Simulation summary

1. O_i point defect near the interface of a-Al2O3 on a-InGa3Zn2O8, 2.2 Å into the amorphous InGa3Zn2O8 from interface 1, bonded to 1 Al + 1 In + 1 Zn at charge +2, bonded to 2 Al + 1 Ga + 1 Zn at charge -2: HSE06 (remark: one site in one model; the defect moves or rebonds away from this site) net spin moment (charge state +2) 2 μB, length of the O atom's shortest bond, to Al (charge state +2) 1.765 Å, intrinsic atomic orbital (IAO) charge of the O atom (charge state +2) -1.02 e, largest Hirshfeld spin of one atom, on O (charge state +2) 0.99 μB
2. interstitial O near SiO2-covered polar faces of Al0.25Ga0.75N, 5.1 Å into the Al0.25Ga0.75N from interface 2, the N face, (000-1), of Al0.25Ga0.75N against SiO2, bonded to 2 Al + 2 Ga at charge +2, bonded to 3 Al at charge -2: HSE06 (remark: one site in one model; the defect moves or rebonds away from this site) net spin moment (charge state +1) 1 μB, length of the O atom's shortest bond, to Al (charge state +1) 1.883 Å, intrinsic atomic orbital (IAO) charge of the O atom (charge state +1) -0.77 e, largest Hirshfeld spin of one atom, on N (charge state +1) 0.49 μB
3. Ga_Al centre near the interface of Al2O3-capped GaN(0001), 4.9 Å into the amorphous Al2O3 from interface 2, the N face, (000-1), of GaN against Al2O3, at a site bonded to 5 O: HSE06 (remark: one site in one model) net spin moment (charge state -2) 0.00 μB, length of the Ga atom's shortest bond, to O (charge state -2) 1.901 Å, intrinsic atomic orbital (IAO) charge of the Ga atom (charge state -2) 0.60 e
4. V_O–2F complex near the interface of a-ZrO2 on a-Al2O3, 0.1 Å into the amorphous Al2O3 from interface 1: HSE06 (remark: one site in one model) net spin moment (charge state +3) 1 μB, largest Hirshfeld spin of one atom, on O (charge state +3) 0.47 μB
5. one Cl atom on free-standing 1H-MoS2 monolayer containing one O_S substitution in the upper S sublayer, where it lands from above: RPBE-D3(0) on r2SCAN+rVV10 geometries net spin moment 1 μB
6. near-interface interstitial O atom in the Al2O3-on-Al0.25Ga0.75N(0001) stack, 0.5 Å into the Al0.25Ga0.75N from interface 1, the Ga face, (0001), of Al0.25Ga0.75N against Al2O3, bonded to 1 Al + 3 Ga at charge +2, bonded to 1 Al + 2 Ga at charge -2: HSE06 (remark: one site in one model; the defect moves or rebonds away from this site) net spin moment (charge state +2) 2 μB, length of the O atom's shortest bond, to Al (charge state +2) 1.879 Å, intrinsic atomic orbital (IAO) charge of the O atom (charge state +2) -0.74 e, largest Hirshfeld spin of one atom, on N (charge state +2) 0.78 μB
7. V_O with added N near the a-HfO2/a-InGa3Zn2O8 interface, 1.4 Å into the amorphous InGa3Zn2O8 from interface 1: HSE06 (remark: one site in one model; the passivant doesn't stay bonded at the defect; its depth differs with its charge) net spin moment (charge state +4) 1 μB, length of the N atom's shortest bond, to O (charge state +4) 1.160 Å, intrinsic atomic orbital (IAO) charge of the N atom (charge state +4) 0.13 e, largest Hirshfeld spin of one atom, on N (charge state +4) 0.61 μB
8. (C_O + H) near the a-SiO2/a-InGaZnO4 interface (model 2), 1.9 Å into the amorphous InGaZnO4 from interface 1: HSE06 (remark: one site in one model; its depth differs with its charge) net spin moment (charge state 0) 1 μB, largest Hirshfeld spin of one atom, on C (charge state 0) 0.54 μB